Calculated properties

GeSi3 (space group R-3m) | vdW-DF3-opt1 | theoretical bandgap energy 0.5 eV